DFT results

| crystal | functional | dTS(C-H), breaking bond [Å] | forming H-O bond distance at the TS [Å] | transition-state imaginary-mode wavenumber with immobile slab atoms, sign dropped [cm^-1] | net atomic Bader charges summed over the adsorbate in the transition state [e] | ΔZPE‡ (forward) [eV] |
|---|---|---|---|---|---|---|
| elementary step CH₃C(C)C(CH)CH₃* + O* → CH₃C(C)C(C)CH₃* + OH* on Ru(0001) | rev-vdW-DF2 | 1.49 | 1.29 | 1618 | -1.52 | -0.13 |